First-principles data

formula	space group	theory	result
RbAcHgO3	P21/m	HSE06	calculated band-gap energy 3.78 eV
Ta3Nb2Ru	Imma	r2SCAN	D(E_F) 0.77 per eV per atom
MgV3(SO4)6	P1	r2SCAN+U shifted to the HSE06 gap	RI at 589 nm (vibration direction 9° from a) 1.71; refractive index at 589 nm for light polarized at 37° to b 1.75; RI at 589 nm (close to the ab-plane normal) 2.37
K3CuP2S7	P21/c	r2SCAN + spin-orbit coupling	magnitude of the valence-band spin splitting 0.00 meV; valence-band spin-splitting coefficient α 0.00 eV Å; CB spin splitting 0.00 meV; linear spin-splitting coefficient of the conduction band 0.00 eV Å
LaIr2Ge2	P4/nmm	r2SCAN	formation energy from the elements -0.87 eV per atom
Ce2PuBr8	C2/m	r2SCAN+rVV10	largest sphere-integrated spin magnetic moment 5.22 Bohr magnetons
CdAt	P-3m1	HSE06	calculated band-gap energy 1.49 eV
Ba8IrAgAu2	P2/m	r2SCAN	plasma energy ħω_p 1.92 eV; root mean square (RMS) electron velocity on the Fermi surface 3.36 ×10⁵ m/s; bulk resistivity × electron mean free path 46.7 ×10⁻¹⁶ Ω m²; ω_p,min 1.86 eV; ω_p,max 2.03 eV; ρλ product along the best axis 41.5 ×10⁻¹⁶ Ω m²
MnHCO3	P21/c	r2SCAN+U+rVV10	⟨V_Bader⟩(Mn) 10.6 Å³; ⟨V_Bader⟩(H) 2.0 Å³; ⟨V_Bader⟩(C) 4.6 Å³; ⟨V_Bader⟩(O) 14.5 Å³
GeAs2O7	P-1	HSE06	calculated band-gap energy 4.75 eV
Sr3Mn2NbO9	P-3m1	HSE06	maximum absolute local magnetic moment on Mn (atomic-sphere integration) 3.01 Bohr magnetons; maximum absolute local magnetic moment on O (atomic-sphere integration) 0.12 Bohr magnetons
ZrTiPt	Amm2	r2SCAN	volume 18.1 Å³/atom
MgZnV4O10	Amm2	r2SCAN+U shifted to the HSE06 gap	zero-frequency electronic refractive index 1.94; optical permittivity ε_opt 3.78; refractive index n (λ = 589 nm) 1.99; Δn(λ → ∞) 0.214; birefringence Δn at 589 nm 0.224; V_d 27
Sc3Ti	P63/mmc	r2SCAN	unscreened intraband plasma energy 2.54 eV; lowest principal unscreened plasma frequency 2.01 eV; lowest-energy plasmon 7.59 eV; −ε_1/ε_2 at 633 nm 0.02; solar absorptance of an opaque sample 45 %; daylight transmittance of a 10 nm film 23 %
Ag3BS3	C2/c	r2SCAN	r2SCAN gap without SOC 1.46 eV
Hf8C5N3	R-3m	r2SCAN	imaginary part of the dielectric constant due to interband transitions at 3 eV 7.1; imaginary part of the dielectric constant due to interband transitions at 5 eV 7.2